According to r²SCAN+rVV10, CmPoCl (Pnma) has an average Bader charge of Cm of 1.74 e, a mean net atomic charge of Po from Bader analysis of -0.96 e and a mean net atomic charge of Cl from Bader analysis of -0.78 e.

According to r2SCAN, La5Ni2Al3 (Cmcm) has a mean net atomic charge of La from Bader analysis of 0.94 e, a mean net atomic charge of Ni from Bader analysis of -1.83 e and a mean net atomic charge of Al from Bader analysis of -0.35 e.

At the r²SCAN+U shifted to the HSE06 gap level, CaMn(SeO4)2 (R-3) shows a static refractive index n(0) of 1.82, a high-frequency dielectric constant of 3.31, a real refractive index (589 nm) of 1.85, a long-wavelength refractive-index anisotropy of 0.039, a refractive-index anisotropy at 589 nm of 0.042 and an Abbe number of 44.

At the r2SCAN level, NaYZrS4 (P2/m) shows an E_hull of 45 meV/atom, a crystal binding energy relative to isolated atoms of 5.19 eV/atom and a density ρ of 3.25 g/cc.

According to r2SCAN, Zr5Pb3Se (P63/mcm) has a reflectivity (450 nm) of 46 %, a reflectivity (550 nm) of 44 %, a reflectivity (633 nm) of 48 % and a reflectivity (650 nm) of 48 %.

According to r2SCAN, the vanadium chromium indium carbide VCrInC (P-3m1) has a distance between the nearest chromium and carbon atoms of 2.02 Å, a distance between the nearest vanadium and carbon atoms of 2.04 Å and a distance between the nearest vanadium and indium atoms of 2.92 Å.

At the r2SCAN level, intermetallic Sr2Zn5Al3 (P-4m2) shows a bulk modulus K of 57 GPa.

At the r2SCAN level, intermetallic MgMnIr2 (P4/mmm) shows a log-log slope of magnetic moment versus volume of 0.76 and a B of 191 GPa.

According to r²SCAN+U, the sodium nickel plutonium oxide Na2NiPuO6 (P2_1/c) has a distance between the nearest nickel and oxygen atoms of 1.89 Å, a distance between the nearest plutonium and oxygen atoms of 1.90 Å and a distance between the nearest sodium and oxygen atoms of 2.35 Å.

According to r2SCAN, Ti5Ir4Zn (P4/mmm) has an electric field gradient (EFG) V_zz at zinc nuclei of 0.96 ×10²¹ V/m², a Zn quadrupolar asymmetry parameter η_Q of 0.00, an unsigned quadrupole coupling constant (QCC) of Zn of 2.84 MHz and a max. NQR freq. (Zn) of 0.853 MHz.

According to r2SCAN, the potassium nickel chromium selenide K2Ni2CrSe4 (C2/m) has a plasma energy of 1.78 eV, an rms electron group velocity at E_F of 3.24 ×10⁵ m/s, a product of resistivity and mean free path of 56.0 ×10⁻¹⁶ Ω m², a lowest free-carrier plasma energy of 0.09 eV, a largest principal plasma frequency of 2.26 eV and a ρλ product along the best axis of 29.9 ×10⁻¹⁶ Ω m².

At the r2SCAN level, intermetallic Zr5Au4Al (P4/mmm) shows a zirconium 4d occupation number per atom of 3.2, a centre of gravity of the occupied Zr 4d states with respect to the Fermi energy of -2.00 eV, a gold 5d occupation number per atom of 9.5, a centre of gravity of the occupied Au 5d states with respect to the Fermi energy of -5.13 eV, an aluminum 3p occupation number per atom of 2.3 and a centre of gravity of the occupied Al 3p states with respect to the Fermi energy of -2.59 eV.